tetragonal Pt$_2$AgZn$_2$ (space group P4/mbm, tetragonal), (100) face, 11.0 Å thick film / PET-MAD-S 1.6 (machine-learned potential) / γ$_{surf}$ 1.61 J/m^2
monoclinic SrPt$_2$As$_2$ (space group P2$_1$/c, monoclinic), (010) face, 4.5 Å thick film / DFT (PBEsol) / γ$_{surf}$ 0.74 J/m^2
orthorhombic HfTi$_2$SiO$_8$ (space group Imm2, orthorhombic), (100) face, 9.6 Å thick film / WC (remark: doubtful: it includes the strain energy of another functional's geometry) / γ$_{surf}$ 1.04 J/m^2
L10 NbIr, (101) face, 11.4 Å thick film / rVV10 (remark: doubtful: it includes the strain energy of another functional's geometry) / γ$_{surf}$ 2.44 J/m^2
wurtzite-derived Mg$_2$SbN$_3$, (110) face, 10.2 Å thick film / PET-OMat-S (machine-learned potential) / γ$_{surf}$ 1.50 J/m^2
trigonal HfZr$_2$C$_3$ (space group P$\bar{3}$m1, trigonal), (10$\bar{1}$0) face, 14.2 Å thick film / MACE-MPA-0 (machine-learned potential) / γ$_{surf}$ 3.43 J/m^2
orthorhombic NbPdSi (space group Pnma, orthorhombic), (110) face, 8.1 Å thick film / HISS (remark: doubtful: it includes the strain energy of another functional's geometry) / γ$_{surf}$ 2.51 J/m^2
Ni3Ga2Al (space group P4/mmm), (110) surface, 6.1 Å film / r2SCAN+rVV10 / γ$_{surf}$ 1.65 J/m^2
hexagonal Y$_2$NiAs$_2$ (space group P6$_3$/mmc, hexagonal), (11$\bar{2}$0) face, 6.1 Å thick film / PET-OMat-S (machine-learned potential) / γ$_{surf}$ 1.32 J/m^2
orthorhombic LuVO$_3$ (space group Pnma, orthorhombic), (001) face, 7.7 Å thick film / rMS-RPBEl (remark: doubtful: it includes the strain energy of another functional's geometry) / γ$_{surf}$ 1.35 J/m^2
cubic TiRhCoZn (space group F$\bar{4}$3m, cubic), (110) face, 10.4 Å thick film / OFR2 (remark: doubtful: it includes the strain energy of another functional's geometry) / γ$_{surf}$ 2.32 J/m^2
cubic V$_4$GaS$_8$, (001) face, 14.3 Å thick film / r2SCAN+rVV10 (remark: doubtful: it includes the strain energy of another functional's geometry) / γ$_{surf}$ 0.53 J/m^2
orthorhombic trinickel boride (space group Cmcm, orthorhombic), (100) face, 4.1 Å thick film / DFT (PBEsol) / γ$_{surf}$ 2.95 J/m^2
hexagonal WCo (space group P6$_3$/mmc, hexagonal), (10$\bar{1}$0) face, 12.4 Å thick film / hybrid DFT (HSE06) (remark: doubtful: it includes the strain energy of another functional's geometry) / γ$_{surf}$ 3.34 J/m^2
tetragonal Sr$_2$SbBr (space group I4$_1$/amd, tetragonal), (100) face, 9.7 Å thick film / DFT (PBEsol) / γ$_{surf}$ 0.37 J/m^2
tetragonal RhPdAs (space group P4/nmm, tetragonal), (100) face, 5.8 Å thick film / r2SCAN+D3(BJ)-ATM / γ$_{surf}$ 1.62 J/m^2
tetragonal CaTi$_2$Ga$_4$ (space group I4/mmm, tetragonal), (100) face, 6.8 Å thick film / DFT-LDA (remark: doubtful: it includes the strain energy of another functional's geometry) / γ$_{surf}$ 1.66 J/m^2
trigonal GaBAs$_2$ (space group P3m1, trigonal), (11$\bar{2}$0) face, 14.6 Å thick film / PET-OMat-S+D3(BJ) (machine-learned potential) / γ$_{surf}$ 0.53 J/m^2
orthorhombic LaZnAl (space group Imm2, orthorhombic), (100) face, 9.2 Å thick film / r2SCAN+D4 / γ$_{surf}$ 1.27 J/m^2
monoclinic BeHg$_5$Te$_6$ (space group Cm, monoclinic), (010) face, 20.2 Å thick film / SevenNet-l3i5+D3(BJ) (machine-learned potential) / γ$_{surf}$ 0.26 J/m^2
orthorhombic MnFe$_3$Co$_2$ (space group Cmmm, orthorhombic), (010) face, 11.9 Å thick film / DFT-LDA (remark: doubtful: it includes the strain energy of another functional's geometry) / γ$_{surf}$ 3.29 J/m^2
hexagonal Nb$_2$CSi (space group P6$_3$/mmc, hexagonal), (11$\bar{2}$0) face, 6.4 Å thick film / PET-OMAD-S (machine-learned potential) / γ$_{surf}$ 2.56 J/m^2
orthorhombic Pt$_2$B (space group Pnnm, orthorhombic), (010) face, 8.4 Å thick film / PET-OMat-S (machine-learned potential) / γ$_{surf}$ 1.76 J/m^2
orthorhombic Ga$_3$NPAs (space group Imm2, orthorhombic), (100) face, 7.4 Å thick film / DFT (PBEsol) / γ$_{surf}$ 0.69 J/m^2